Simulation summary

| compound | symmetry | system | method | calculated minimum direct band gap [eV] |
|---|---|---|---|---|
| NaCdSbS3 | C2/c | - | HISS | 3.175 |
| rhombohedral HfPt2S6 | R-3 | - | GW (G0W0 from PBEsol) | 2.136 |
| K2PdS2 | Cmc21 | (010) surface, 22.9 Å film | r2SCAN+SOC | 0.847 |
| LaPbO2Cl | P21/m | (001) surface, 15.8 Å film | HSE06 hybrid DFT | 4.133 |
| monoclinic YSbS3 | P2_1/m | - | DFT (PBEsol) | 0.822 |
| CsVO3 | Pbcm | - | HSEsol | 4.612 |
| trigonal SrAlSiH | P3m1 | (11-20) surface plane, t_film = 4.2 Å | GW (G0W0 from r2SCAN) | 2.374 |
| Ba2CaTeO6 | Fm-3m | (110) surface, 8.9 Å film | HISS+SOC | 4.358 |
| half-Heusler HfRhAs | - | - | r2SCAN meta-GGA | 0.697 |
| orthorhombic Pb3CdS4 | Imm2 | (100) surface plane, t_film = 6.1 Å | HSE06 hybrid DFT | 1.292 |
| Ca2AsI | R-3m | - | GW (G0W0 from r2SCAN) | 3.128 |
| rhombohedral ZnSiO3 | R3m | (11-20) surface plane, t_film = 6.3 Å | HSE06 hybrid DFT | 4.670 |